compound & symmetry & system & theory & remark & result \\
\hline
amorphous In-Ga-Zn-O (In:Ga:Zn = 3:1:1) & - & O atom (neighbours Ga at 2.10 Å (which has 5 O), In at 2.16 Å (6 O), In at 2.17 Å (6 O), In at 2.28 Å (4 O); 3.08 Å from the defect) at an O vacancy (charge +1; the missing O was bonded to 4 In; nearest metals In at 2.1 Å, In at 2.2 Å, In at 2.6 Å, In at 2.6 Å and In at 3.7 Å) & HSE06 on r²SCAN geometries & a learned potential made the glass; it may ionize in a larger cell; this form is never the stable one in HSE06 & net s spin on the atom (in its PAW sphere) 0.007 electrons; net p spin on the atom (in its PAW sphere) 0.038 electrons \\
isolated atom of tantalum & - & spin-unrestricted, lowest state obtained & scalar-relativistic r²SCAN & lacks spin-orbit coupling, which matters here & net number of unpaired spins 3 \\
amorphous In-Ga oxide (In:Ga = 3:1) & - & O atom (bonded to 2 In and 1 Ga; 3.85 Å from the defect) at interstitial H (charge +1; as a hydroxyl; nearest metals In at 2.4 Å, Ga at 2.6 Å, In at 2.7 Å, In at 2.9 Å and Ga at 3.2 Å) & HSE06 on r²SCAN geometries & such values missed their lab check; a learned potential made the glass & quadrupole coupling C_Q of ¹⁷O 6.13 MHz \\
Si(100)-(2×1), with one F on each dimer atom & - & Ga atom (in C2H6Ga; bonded to 2 C, and to Si of the surface) of reacted GaMe3 (split into C2H6Ga (on Si) and CH3 (on Si)), coverage 0.85 per nm² & r²SCAN ΔSCF on r²SCAN+rVV10 geometries & not checked against measurements; other products may be lower & core-level Ga 2p3/2 binding-energy shift (relative to Ga bonded to 3 C in gaseous GaMe3) -0.33 eV; initial-state part of the Ga 2p3/2 shift (relative to Ga bonded to 3 C in gaseous GaMe3) 1.67 eV; final-state (screening) part of the Ga 2p3/2 shift (relative to Ga bonded to 3 C in gaseous GaMe3) -2.00 eV \\
selenium-doped InAs (F-43m) with a dopant concentration of 2.8×10²⁰ atoms/cm³ (1.56% of the arsenic replaced) & - & non-SOC calculation, ordered array of charge-neutral dopants, undoped r2SCAN+rVV10 cell parameters & LAK on r²SCAN geometries & not checked against measurements & dopant scattering potential for electrons (rms matrix element times cell volume, between states 0.45 Å⁻¹ apart and 1.25 eV from the band edge) 82 eV Å³ \\
amorphous In-Ga-Zn oxide (In:Ga:Zn = 1:2:1) & - & Ga atom (bonded to 4 O at 1.83 to 1.88 Å) (the higher in coupling of 2 such), defect-free, quenched sample 4 & r²SCAN with semicore states & such values missed their lab check; a learned potential made the glass & quadrupole coupling C_Q of ⁷¹Ga 15.8 MHz \\
amorphous In-Ga-Zn-O (In:Ga:Zn = 1:1:2) & - & Zn atom (bonded to 4 O; 3.44 Å from the defect) at an O vacancy holding two H (charge 0; as two H on metals; the missing O was bonded to 3 In and 1 Zn; nearest metals In at 2.1 Å, Zn at 2.3 Å, In at 2.5 Å, In at 2.6 Å and Zn at 3.4 Å) & r2SCAN & not checked against measurements; a learned potential made the glass; includes a lasting rearrangement of the glass; with the core hole its sign may differ & initial-state Zn 1s binding-energy shift (relative to its element's mean in the defect-free film) 0.36 eV; initial-state Zn 1s binding-energy shift (relative to the same atom without the defect) -0.43 eV \\
two-atom system of uncharged Nb and Te in free space & - & most stable electronic state found, plus sign indicates excess positive charge on the Te side & scalar-relativistic r²SCAN & - & dipole moment (2.4 Å apart) -4.42 D \\
hydroxylated monoclinic HfO2(-111), with 2.3 terminal OH and 2.3 bridging OH per nm² & - & reaction O-H* + AlCl3 → O-AlCl2* + HCl (first ligand exchange), periodic cell with a 1.31 nm² cross section & r²SCAN+rVV10 & other bonds change too; the saddle covers only part of the step; the saddle may be that of another motion & change in the cell's outward dipole (at the transition state, from the surface before the step) -0.48 e Å \\
amorphous In-Ga-Zn-O (In:Ga:Zn = 1:1:4) & - & O atom (bonded to 1 In, 1 Ga and 1 Zn; to 2 Ga and 1 Zn without the defect; 2.05 Å from the defect) at an O vacancy holding one H (charge +1; as H on metal; the missing O was bonded to 1 In, 1 Ga and 1 Zn; nearest metals In at 1.8 Å, Zn at 2.5 Å, Ga at 2.6 Å, In at 3.2 Å and Zn at 3.4 Å) & HSE06 on r²SCAN geometries & such values missed their lab check; a learned potential made the glass & quadrupole coupling C_Q of ¹⁷O -3.53 MHz \\
monoclinic zirconium dioxide & #14 & N(O), charge 0, spin 1/2, on the O site with 3 Zr at a mean 2.09 Å, about C1 symmetry, nucleus: Zr with 6 O at 2.07 to 2.28 Å and 1 N at 2.12 Å, 2.12 Å from the atom with the most spin & DD-PBE0 on HSE06 geometries & this charge is never the stable one & quadrupole coupling eQVzz/h of ⁹¹Zr -22.3 MHz; net spin on the atom (in its Voronoi cell) 0.005 electrons \\
aqueous oxidation of the Si-Si bond of SiH(OSiH3)(SiH3)-SiH3 (a cluster model of silicon's native oxide) by H2O2 & - & 3 more waters included explicitly, 1 mol dm⁻³ etchant, oxidation proceeds stepwise & ωB97M-V/SMD//B3LYP-D4 & this method missed its lab check & electronic energy of the reactant complex relative to the separated reactants -26.5 kJ/mol; electronic energy of the first transition state relative to the separated reactants (Si-O forms and 2 H transfers) 21.0 kJ/mol; electronic energy of the intermediate relative to the separated reactants (adduct) 19.0 kJ/mol; electronic energy of the second transition state relative to the separated reactants (Si-O forms, Si-Si breaks, O-O breaks and 2 H transfers) 38.1 kJ/mol; electronic energy of the product complex relative to the separated reactants -559.5 kJ/mol \\
magnesium oxide & - & In(Mg), 1×10²⁰ cm⁻³ of defects in the +1 charge state, neglecting phonon-carrier scattering & r²SCAN + T-matrix and Boltzmann transport & this method missed its lab check on dopants that give free carriers; the defect's scattering is probably a little low & lattice thermal conductivity at 200 K 57.6 W/(m K); lattice thermal conductivity at 400 K 31.0 W/(m K); lattice thermal conductivity at 600 K 20.6 W/(m K) \\
bixbyite scandia & - & migration of the Cl(O)–V(O) pair, path: the lowest for long-range travel, charge +3 & HSE06 & a rival form or path lies close; not checked against measurements & lowest principal value of the saddle's elastic dipole less the ground state's orientation average (positive if it expands the crystal) -2.7 eV; middle principal value of the saddle's elastic dipole less the ground state's orientation average (positive if it expands the crystal) -0.8 eV; highest principal value of the saddle's elastic dipole less the ground state's orientation average (positive if it expands the crystal) 16.9 eV \\
amorphous In-Ga-Zn oxide (In:Ga:Zn = 3:2:1) & - & O atom (neighbours Ga at 1.95 Å (which has 4 O), Ga at 1.98 Å (4 O), Zn at 2.00 Å (4 O), In at 2.06 Å (4 O); 2.88 Å from the defect) at an O vacancy holding one H (charge +1; as H on metal; the missing O was bonded to 2 In, 1 Ga and 1 Zn; nearest metals Ga at 1.9 Å, Zn at 2.5 Å, In at 2.7 Å, In at 3.1 Å and In at 3.6 Å) & LAK on r²SCAN geometries & such values missed their lab check; a learned potential made the glass & quadrupole coupling C_Q of ¹⁷O 0.92 MHz; field-gradient asymmetry η 0.17 \\
F-43m InP with [C_P] = 1.2×10²¹ cm⁻³ (6.25% of P sites) & - & non-SOC calculation, ordered array of charge-neutral dopants, undoped r2SCAN+rVV10 cell parameters & HSE06 on r²SCAN geometries & not checked against measurements & Fermi level below the valence band edge (undoped host with as many holes in rigid bands) 0.284 eV; density of states at the Fermi level (undoped host with as many holes in rigid bands) 6.8e+21 per eV per cm³ \\
amorphous InGaZnO4 (cooled at 270 K/ps) & - & Zn atom (bonded to 4 O at 1.90 to 2.00 Å), defect-free, quenched sample 1 & HSE06 on r²SCAN geometries & such values missed their lab check; a learned potential made the glass & quadrupole coupling C_Q of ⁶⁷Zn -22.5 MHz \\
K (single atom) / free-standing pristine 1L 1H-MoTe2 & - & TS for passing through the sheet & r²SCAN+rVV10 & - & deformation energy of the sheet 5.18 eV \\
CuAl & C2/m & interstitial Al, cell with β = 125° & RPBE + transition-state theory with r²SCAN vibrations & the same calculation in r2SCAN missed its lab check on diffusion in compounds; its lowest form is Al on Cu's site plus Cu interstitial & log10 of the defect's own diffusion coefficient in cm²/s at 300 °C (along c) -9.7 \\
dehydrated a-SiO2 (strained, exposed Si sites, 1.4 free OH nm⁻²) & - & N atom (in C3H8N; bonded to 2 C, and to Si of the surface) of reacted Zr(NEtMe)4 (split into C9H24N3Zr (on O and Si) and C3H8N (on Si)), θ = 0.69 nm⁻² & r²SCAN+rVV10 & one small patch, and a learned potential made the glass; the surface is metastable, as it has a lower form; other products may be lower & bond length N-C 1.46 Å; bond length N-Si (to the surface) 1.70 Å; height above the adsorbate-free surface's top heavy atom -0.2 Å \\
hcp Ru(0001) / W-terminated W5Si3-type W5Si3(110) junction & - & from bottom to top, interface supercell of 16:3 surface cells, strain no more than 0.9%, close-packed rows 9° off those of the crystal before & PBEsol + SOC + Landauer transport & the same calculation in r2SCAN missed its lab check on sharp joins of pure metals; an idealized interface; a lower structure may exist & specific resistance 2.30 fΩ m²; mean electron reflection probability (incident from the lower Ru) 83.8 %; mean electron reflection probability (incident from the upper W5Si3) 39.8 %; Landauer conductance per area 0.2681 ×10¹⁵ S/m² \\
cubic molybdenum & #229 & Hf_Mo at the 71° mixed 1/2⟨111⟩ dislocation, slip vector 1/2⟨111⟩ on (110), line sense along ⟨111⟩, one defect per 8.1 Å of dislocation length & PBEsol & - & distance from Hf to its nearest atom (in the bulk) 2.76 Å; Löwdin charge of Hf (in the bulk) -0.17 e \\
Al(CH3)3* + ScI3* → Al(CH3)3I* + ScI2* step on the (111) surface of Al3Sc with mixed Al/Sc termination & - & - & harmonic transition-state theory on r²SCAN+rVV10//rev-vdW-DF2 & the same calculation in rev-vdW-DF2 missed its lab check on barriers; the saddle is only one stage's, and another may be higher; DFT didn't follow the whole path & log10 of the forward rate constant in s⁻¹ (200 °C, per site at unit coverages) 2.4; log10 of the forward rate constant in s⁻¹ (300 °C, per site at unit coverages) 4.5; log10 of the forward rate constant in s⁻¹ (400 °C, per site at unit coverages) 5.9 \\
gas-phase dissociative electron attachment e⁻ + GaMe(OMe) → Ga(OMe) + CH3⁻ & - & - & B2GP-PLYP-D3(BJ)//ωB97X-D3(BJ) & not checked against measurements & thermochemical threshold energy at 0 K 0.91 eV \\
amorphous In-Ga-Zn-O (In:Ga:Zn = 2:1:2) & - & O atom (bonded to 2 Ga and 1 Zn; 3.49 Å from the defect) at an O vacancy holding one H (charge +1; as H on metal; the missing O was bonded to 2 In and 2 Zn; nearest metals Zn at 1.8 Å, Zn at 1.9 Å, In at 2.2 Å, In at 2.6 Å and Ga at 3.4 Å) & LAK on r²SCAN geometries & such values missed their lab check; a learned potential made the glass & quadrupole coupling C_Q of ¹⁷O 3.59 MHz \\
calcium-doped cubic rocksalt Al0.67Sc0.33N (18.8% of cation sites) with a compensating nitrogen deficiency of 6.25% of the N sites & - & 0 GPa, Al23Sc16Ca9N45 quasirandom supercell, single configuration & HSE06 on r²SCAN+rVV10 geometries & the same calculation in r2SCAN+rVV10 missed its lab check & energy relative to the wurtzite phase 25.3 meV per formula unit \\
beta-Ga2O3 & C2/m & Li on Ga's site, on the Ga site with 4 O neighbours at a mean 1.84 Å, net spin 1 μB at charge -1 and 0 μB at charge -2, in a metastable form at charge -2 & HISS & the host also self-traps holes; such values missed their lab check & emission width at 0 K (hole capture at charge -2) 0.60 eV \\
cubic cobalt disilicide & #225 & randomly distributed substitutional C on Si sites, concentration 4% on the silicon sublattice, 2.9 per 100 sites overall & LDA on PBEsol geometries & many defects may have changed form on relaxing & density of states at the Fermi level 0.32 states/(eV atom) \\
I_ad on Rh(111) & - & - & detailed balance with unit sticking on rev-vdW-DF2 & this method missed its lab check on binding energies & log10 of the desorption rate constant in s⁻¹ (200 °C) -21.5; log10 of the desorption rate constant in s⁻¹ (300 °C) -15.3; log10 of the desorption rate constant in s⁻¹ (400 °C) -10.9 \\
I in place of one Cu atom 2.1 Å below the Cu(111) surface & - & - & RPBE on rescaled rev-vdW-DF2 geometries & the same calculation in rev-vdW-DF2 missed its lab check on pure metals; metastable, as a structure with a displaced host atom lies over 1 eV lower & substitution energy (I taken from gaseous HI minus ½ H2, Cu returned to solid Cu) 2.71 eV; segregation energy (from the like site 4.1 Å deep, negative if this site is favored) -0.15 eV \\
orthorhombic nickel monosilicide & #62 & bound He–vacancy pair, with the vacancy on the Si site,, He with 6 Ni and 4 Si neighbors & r2SCAN & not checked against measurements & binding energy of interstitial He to the vacancy (positive if they attract, without zero-point energy) 2.51 eV; binding energy of interstitial He to the vacancy (positive if they attract, with zero-point energy) 2.57 eV \\
[TeOF3(OH)2]− in water & - & six-coordinate octahedral, total spin 0 & B3LYP-D4/C-PCM with no outer waters & - & O-H bond length of the most positive H 0.975 Å; zero-point energy 93.0 kJ/mol; coordination number of Te 6 \\